a-SiO2 slab with 4.1 surface OH per nm², reaction Ru(tmm)(CO)3 → Ru(tmm)(CO)2* + CO (Ru(tmm)(CO)3 = tricarbonyl(trimethylenemethane)ruthenium) at a full inhibitor layer of HCOOH (bound by HCOOH + OH* → CHO2* + H2O; 4.1 per nm²), 1.45 nm² supercell, gas pressure 10 Pa
functional: transition-state theory on ωB97M-V//r2SCAN+rVV10
remark: not checked against measurements; an unconfirmed saddle; one patch of a glass that a learned potential made; the separated products may be too high; the slab has a lower form; with estimated vibrations
log10(r_net / s⁻¹) per site at 150 °C, competing reactions neglected: -14.5
log10(r_net / s⁻¹) per site at 250 °C, competing reactions neglected: -12.1
log10(r_net / s⁻¹) per site at 350 °C, competing reactions neglected: -10.4

a-Si3N4 slab terminated by NH2 (4.3 nm⁻²) and NH (4.3 nm⁻²), reaction N-H* + Ru(tmm)(CO)3 → N-Ru(CO)3(tmm·H)* (Ru(tmm)(CO)3 = tricarbonyl(trimethylenemethane)ruthenium), 1.16 nm² supercell, gas pressure 10 Pa
functional: transition-state theory on r2SCAN+rVV10
remark: this method missed its lab check on sticking probabilities; its edge-sharing tetrahedra may be unusually reactive; one patch of a glass that a learned potential made; the adsorbed and transition states count from slightly different forms of the surface; the product can fall back, so it assumes a further step that takes 1 s; the reference surface relaxed to a lower form; the saddle may be that of another motion; the slab has a lower form; with estimated vibrations
log10(r_net / s⁻¹) per site at 150 °C, competing reactions neglected: -9.6
log10(r_net / s⁻¹) per site at 250 °C, competing reactions neglected: -10.4
log10(r_net / s⁻¹) per site at 350 °C, competing reactions neglected: -10.9
log10(r_net / s⁻¹) per site at 450 °C, competing reactions neglected: -11.2

amorphous Al2O3 with 7.2 OH per nm², reaction C3H9OSi* + H* → C3H10OSi at a full inhibitor layer of (diethylamino)trimethylsilane (bound by SiMe3(NEt2) + H* → SiC3H9* + C4H11N; 2.7 per nm²), 1.11 nm² cell
functional: transition-state theory on HSE06-D3(BJ)//r2SCAN+rVV10
remark: r2SCAN+rVV10 missed its lab check on layers' densities and losses; one patch of a glass that a learned potential made; the slab has a lower form
log10(r_net / s⁻¹) per site at 150 °C, competing reactions neglected: 1.9
log10(r_net / s⁻¹) per site at 250 °C, competing reactions neglected: 5.1
log10(r_net / s⁻¹) per site at 350 °C, competing reactions neglected: 7.3
log10(r_net / s⁻¹) per site at 450 °C, competing reactions neglected: 8.8

W (110), bare, reaction MoOCl4 → MoOCl3* + Cl* at a full inhibitor layer of bis(dimethylamino)dimethylsilane (bound by SiMe2(NMe2)2 → SiC4H12N* + C2H6N*; 1.3 per nm²), less one molecule per cell,, 1.48 nm² supercell, gas pressure 10 Pa
functional: transition-state theory on optB88-vdW//r2SCAN+rVV10
remark: not checked against measurements; an upper limit; its electronic state is in doubt; with estimated vibrations
log10(r_net / s⁻¹) per site at 250 °C, competing reactions neglected: 4.2
log10(r_net / s⁻¹) per site at 400 °C, competing reactions neglected: 4.1
log10(r_net / s⁻¹) per site at 550 °C, competing reactions neglected: 4.1

a-HfO2 slab with 6.7 surface OH per nm², reaction O-H* + Hf(MeCp)2Me(OMe) → O-Hf(MeCp)2Me* + MeOH (Hf(MeCp)2Me(OMe) = methoxo(methyl)bis(methylcyclopentadienyl)hafnium) at a full inhibitor layer of acetic acid (bound by AcOH + OH* → C2H3O2* + H2O; 6.7 per nm²), less one molecule per cell,, 1.19 nm² supercell, gas pressure 10 Pa
functional: transition-state theory on HSE06-D3(BJ)//r2SCAN+rVV10
remark: not checked against measurements; a surface atom is drawn up, over an unknown barrier; an unconfirmed saddle; one patch of a glass that a learned potential made; other bonds change too; with estimated vibrations
log10(r_net / s⁻¹) per site at 150 °C, competing reactions neglected: -13.9
log10(r_net / s⁻¹) per site at 250 °C, competing reactions neglected: -12.0
log10(r_net / s⁻¹) per site at 350 °C, competing reactions neglected: -10.7

bare Ru(0001), reaction Ru(tmm)(CO)3 → Ru(tmm)(CO)3* (between the inhibitors; Ru(tmm)(CO)3 = tricarbonyl(trimethylenemethane)ruthenium) at a full inhibitor layer of (dimethylamino)trimethylsilane (bound by SiMe3(NMe2) → SiC5H14N* + ½ H2; 1.9 per nm²), 1.57 nm² cell, gas at 10 Pa
functional: transition-state theory on r2SCAN+rVV10
remark: not checked against measurements; from a constrained structure, not a true saddle; the inhibitors move aside, over an unknown barrier; the top may be a constrained point on the way into the layer; with estimated vibrations
log10(r_net / s⁻¹) per site at 150 °C, competing reactions neglected: -12.5
log10(r_net / s⁻¹) per site at 250 °C, competing reactions neglected: -10.4
log10(r_net / s⁻¹) per site at 350 °C, competing reactions neglected: -9.0

clean TiN(100), reaction [C5H4N]* + Hf(NMe2)4 → NMe2* + [C5H4N]Hf(NMe2)3* (Hf(NMe2)4 = tetrakis(dimethylamido)hafnium) at a full inhibitor layer of pyridine (bound by pyridine → C5H4N* + ½ H2; 4.5 per nm²), less one molecule per cell,, 1.78 nm² supercell, gas pressure 10 Pa
functional: transition-state theory on r2SCAN+rVV10
remark: not checked against measurements; from a constrained structure, not a true saddle; its electronic state is in doubt; the final products' energy is unknown; with estimated vibrations
log10(r_net / s⁻¹) per site at 150 °C, competing reactions neglected: -37.1
log10(r_net / s⁻¹) per site at 250 °C, competing reactions neglected: -31.5
log10(r_net / s⁻¹) per site at 350 °C, competing reactions neglected: -27.6